| formula | space group | system | functional | result |
|---|---|---|---|---|
| tetragonal K5CuI4 | I4/mmm | - | r²SCAN+rVV10 | cell volume per atom 42.1 Å³/atom |
| gurimite (Ba3V2O8) | - | - | AMSET without the carriers' screening of phonons (r²SCAN's bands fitted to HSE06's, with spin-orbit coupling) | fraction of electron scattering due to polar phonons in the pure crystal at 900 K 100 %; AMSET n-type PF_best/PF_worst at 900 K and the optimal doping for the best axis 1.3; n-type PF_max at 900 K (AMSET, best axis) 1.0 μW/(cm K²); electrical conductivity at an electron concentration of 10¹⁹ cm⁻³ and 900 K (AMSET) 0.00 S/cm; AMSET-calculated mobility at 900 K for an electron concentration of 10¹⁹ cm⁻³ 0.0 cm²/Vs |
| SrCaSi | P-62m | - | DFT-r2SCAN | rigidity modulus 27 GPa; Young modulus 66 GPa |
| hexagonal Sm3MnGaS7 | P6_3 | - | DFT-r2SCAN | ρ 5.11 g/cm3; formation energy ΔEcp relative to the most competing phases -5 meV/atom |
| rhombohedral In6TeO12 | R-3 | - | Meep, on r²SCAN with the gap of HSE06 | wire grid polarizer contrast ratio at 248 nm 6.7 dB; transmittance of the wire-grid polariser at a wavelength of 248 nm 76 % |
| tetragonal NaGa2Sn2 | I4/mmm | - | r²SCAN+rVV10 | magnetic moment per atom 0.00 μB/atom |
| orthorhombic Y2Sn3Sb | Amm2 | - | r²SCAN+rVV10 | E_f -0.76 eV/atom |
| tetragonal Fe5Al2Si | I4/mmm | (116) slab | DFT-r2SCAN | electron work function 4.46 eV |